Simulation summary

[DFT (r2SCAN)] Cu2SO (Fmmm) (remark: doubtful: the cell and its end members may not have kept one structure): E_mix (ref. CuO and CuS, both P42/mmc) = 104.8 meV/atom